Simulation summary

formula; system; method; remark; result
gaseous GeCl(NH2)2; name: diamidochlorogermanium; G0W0@ωB97X-D3(BJ)//ωB97X-D3(BJ); not checked against measurements; "ionization energy of occupied level 7, counted from the highest, degenerate levels grouped 12.2 eV; ionization energy of occupied level 8, counted from the highest, degenerate levels grouped 13.2 eV; ionization energy of occupied level 9, counted from the highest, degenerate levels grouped 13.6 eV; ionization energy of occupied level 10, counted from the highest, degenerate levels grouped 13.7 eV; ionization energy of occupied level 11, counted from the highest, degenerate levels grouped 14.1 eV; ionization energy of occupied level 12, counted from the highest, degenerate levels grouped 16.8 eV"
single interstitial Co atom in a-In2O3; charge -1, Fermi level at mid-gap, mean over cells' lowest sites; r2SCAN meta-GGA; "not checked against measurements; a learned potential made the glass; charge or spin leaves the guest in some cells"; "formation energy in the Co-rich limit (bulk Co reference) 0.72 eV; solution energy referenced to the isolated Co atom -3.90 eV"
an N vacancy near the interface of Si3N4 on the polar faces of GaN; 0.8 Å into the GaN from interface 2, the N face, (000-1), of GaN against Si3N4, at a site bonded to 3 Ga + 1 Si; HSE06 hybrid DFT; "one site in one model; not converged with the cell's size; this method missed its lab check"; "trap energy ET − Ev in GaN band-edge reference, vertical transition -1 → -2 3.75 eV; Franck-Condon relaxation energy in charge state -2 after the vertical transition from -1 0.61 eV; trap energy ET − Ev in GaN band-edge reference, vertical transition -2 → -1 2.44 eV; Franck-Condon relaxation energy in charge state -1 after the vertical transition from -2 0.71 eV; mass-weighted displacement ΔQ between charge states -1 and -2 3.7 amu^½ Å"
outdiffusion of nitrogen at the NiSi2(111) surface with Si termination; the most weakly bound atom of an adsorbed layer of 5.9 N atoms/nm² (3 per cell), with the others left on the surface, from its most stable site up to 2.58 Å deep to that on the surface; RPBE on rescaled rev-vdW-DF2 geometries; "not checked against measurements; the layer reconstructs the surface, and other reconstructions may be lower; a whole plane shifted sideways, so it may depend on the slab's size; the saddle leads to a state with a displaced host atom"; overall electronic energy barrier (w/o ZPVE) 1.24 eV